Calculated properties

the aqueous reaction HF + Si(OH)3(CH2Si(OH)3) → Si(OH)3(CH3) + SiF(OH)3, undissociated molecules at 1 mol/L in pure water, no explicit solvent / PBE0-D3(BJ)/SMD//B3LYP-D4 (remark: checked against only a few measurements; the continuum hydrates HF too weakly) / Gibbs energy of reaction at 25 °C -119.6 kJ/mol
aqueous reaction H15FSi10 (SMILES F[SiH]1[SiH]2[SiH2][SiH]3[SiH2][SiH]([SiH2]2)[SiH2][SiH]1[SiH2]3) + NH2OH → H18FNOSi10 (SMILES NO[SiH](F)[SiH]1[SiH2][SiH]2[SiH2][SiH2][SiH2][SiH]([SiH2]2)[SiH2]1), non-ionized species at 1 mol·L⁻¹ in pure water, solvent not modeled explicitly / PBE0-D3(BJ)/SMD//B3LYP-D4 (remark: checked against only a few measurements) / Gibbs energy of reaction at 25 °C -32.8 kJ/mol
aqueous-phase reaction between HBr and Zn(OH)(TeH)(H2O)2 forming ZnBr(OH)(H2O)2 and TeH2, non-ionized species at 1 mol·L⁻¹ in pure water, solvent not modeled explicitly / PBE0-D3(BJ)/SMD//B3LYP-D4 (remark: checked against only a few measurements) / Gibbs energy of reaction at 25 °C -45.5 kJ/mol
conversion of [SiF3(SiH2BH3)]⁻ and CH3C(O)OOH to [SiF3(OSiH2BH3)]⁻ and CH3COOH in water, non-ionized species at 1 mol·L⁻¹ in pure water, solvent not modeled explicitly / ωB97M-V/SMD//B3LYP-D4 (remark: checked against only a few measurements) / Gibbs energy of reaction at 25 °C -528.1 kJ/mol / electronic energy of reaction -535.1 kJ/mol